Task: estimate the r²SCAN result for the (10-10) Y5MgIn3 surface (P63/mcm, no. 193).
Answer: work function 3.85 eV

Q: What does r²SCAN give for Fe6Ga2B (Fm-3m, no. 225)?
A: The calculated density is 7.62 g/cm3, the E_hull (compound itself excluded from the hull) is 145 meV atom⁻¹, the cohesive energy is 4.45 eV/atom and the DOS at the Fermi level is 0.81 per eV per atom.

Task: estimate the r²SCAN result for TbCoC (P42/mmc, no. 131) (remark: 4f moments left out).
Answer: net magnetic moment μ 0.00 μB per atom

Task: estimate the vdW-DF-cx result for Ta4SeS (P4mm).
Answer: calculated band gap 0.00 eV

Task: estimate the r²SCAN result for the (10-11) CaZn2As2 surface (P-3m1, no. 164).
Answer: specific surface energy 0.48 J m-2

Q: What does the Boltzmann equation for a metal (r2SCAN, scaled by Ziman's formula, with PBEsol's spin-orbit correction) give for Hf2Al4C5 (R-3m, no. 166)?
A: The phonon-limited resistivity at 77 K from the Ziman formula (r2SCAN, including any spin-orbit correction) is 4.99 μΩ·cm.

Task: estimate the r²SCAN result for the (021) Sr7In3N2 surface (Cmmm, no. 65).
Answer: specific surface energy 0.58 J m-2

Task: estimate the derived from AMSET without the carriers' screening of phonons (r2SCAN's bands fitted to HSE06's, with spin-orbit coupling), and from the phonons' Boltzmann equation (r2SCAN+rVV10) result for ordered InAs0.5P0.5 (I-42d, no. 122).
Answer: maximum p-type thermoelectric figure of merit at 600 K (κL scaled from 300 K) 0.132

Q: What does r²SCAN give for ZrSiSe (P4/nmm, no. 129)?
A: The bulk modulus B0 is 81 GPa.
In experiments on ZrSiSe (P4/nmm), the bulk modulus is 80 GPa (tetragonal P4/nmm, 298 K, Birch-Murnaghan fit, B0' = 16, high-pressure synchrotron XRD).

Task: estimate the HSE result for sulvanite Cu3NbS4 (P-43m).
Answer: calculated band gap 2.61 eV

Q: What does r²SCAN give for In6MoO12 (R-3)?
A: The lattice thermal conductivity along the most conductive direction at 300 K (BTE, r2SCAN) is 2.52 W/m-K.

Task: estimate the r2SCAN+U result for SrZnV2O7 (P21/c, no. 14).
Answer: ΔEf -2.54 eV/atom

Task: estimate the r²SCAN result for cristobalite-type BAsO4 (I-4, no. 82).
Answer: calculated density 3.63 g/cm3, E_hull (compound itself excluded from the hull) -50 meV atom⁻¹ and cohesive energy 5.18 eV/atom
Experiment gives it a density of 3.64 g/cm³ (tetragonal, 298 K).

Q: What does r²SCAN give for KSc2F7 (Cmmm, no. 65)?
A: The calculated band gap is 6.55 eV.

Task: estimate the r2SCAN, with independent particles result for MgHf2 (I4/mmm).
Answer: film extinction coefficient at 193 nm 2.26, Re(ñ) of the film at 193 nm 1.16 and thickness needed to block 193 nm light to OD 3 49 nm

Task: estimate the r2SCAN+rVV10 result for RbSbS3 (P21, no. 4).
Answer: calculated density 3.44 g/cm3, E_hull (compound itself excluded from the hull) 40 meV atom⁻¹ and cohesive energy 3.23 eV/atom

Task: estimate the r2SCAN, from the optical spectrum result for BaAlGeF (P4/nmm, no. 129).
Answer: ωp,intra 1.50 eV

Q: What does r²SCAN give for Pt4Cu3Ga (Pmmm)?
A: The ΔEf is -0.35 eV/atom.

Q: What does r2SCAN+D4 give for β-V2O5 (P21/m, no. 11)?
A: The κ_lat along the highest-conductivity axis (T = 300 K, r2SCAN+rVV10) is 11.1 W/m-K.

Task: estimate the HSE result for InSn2BrCl4 (I4/mcm, no. 140).
Answer: calculated smallest valence-to-conduction band separation at the same k-point 3.41 eV

Q: What does G0W0 from r2SCAN give for Pd2AsTe (P21/c, no. 14)?
A: The hot-electron lifetime at 2 eV (G0W0) is 5.1 fs, the inelastic mean free path of electrons at 2 eV from one-shot GW is 1.8 nm, the inelastic mean free path of electrons at 5 eV from one-shot GW is 1.3 nm, the τh at 2 eV (G₀W₀) is 7.4 fs and the hot-hole inelastic mean free path λh at 2 eV from one-shot GW is 1.6 nm.

Task: estimate the Boltzmann equation in r2SCAN result for Lu2UO6 (Immm, no. 71).
Answer: coherence fraction κC/(κP + κC) at 300 K from r2SCAN BTE calculations 9.00 %, max-to-min anisotropy ratio of the phonon thermal conductivity at 300 K from r²SCAN BTE calculations 1.04, r2SCAN phonon thermal conductivity κph in the direction of poorest heat conduction at 300 K 8.13 W/m-K, mean ratio of phonon line width to phonon frequency at 300 K (DFT-BTE, r2SCAN) 3.10 % and average lattice thermal conductivity at 300 K from the Boltzmann transport equation with r2SCAN 8.25 W/m-K

Q: What does r2SCAN+rVV10 give for MgPd3As (C2/m)?
A: The ΔEf is -0.54 eV/atom.

Task: estimate the r2SCAN+rVV10 result for ScInSe3 (Cmc21, no. 36).
Answer: calculated smallest valence-to-conduction band separation at the same k-point 1.43 eV

Task: estimate the r2SCAN+DMFT at 600 K with a fixed double counting result for Ta3Mn2 (P4/mmm, no. 123).
Answer: resistivity change with the assumed scattering rate scaled by 0.1 88 %

Q: What does r²SCAN give for the (211) surface of PdTl2 (I4/mcm)?
A: The specific surface energy is 0.52 J m-2.

Q: What does GGA-PBEsol give for the (0001) surface of TaGe2 (P6222)?
A: The specific surface energy is 2.00 J m-2.

Q: What does r²SCAN give for the (210) rutile GeO2 surface (P42/mnm, no. 136)?
A: The specific surface energy is 1.42 J m-2.

Task: estimate the r²SCAN result for MgTi3O (Cmcm, no. 63) (remark: the magnetic order is undecided).
Answer: net magnetic moment μ 0.00 μB per atom

Q: What does r2SCAN+rVV10 give for BiRhSe (P213, no. 198)?
A: The net magnetic moment μ is 0.00 μB per atom.

Task: estimate the r²SCAN result for Cu2HgSnTeS3 (Cm, no. 8).
Answer: volume 23.4 Å³ per atom

Task: estimate the r2SCAN+U result for melilite-type Ba2CoSi2O7.
Answer: calculated smallest valence-to-conduction band separation at the same k-point 3.94 eV and calculated band gap in the presence of spin-orbit coupling 3.85 eV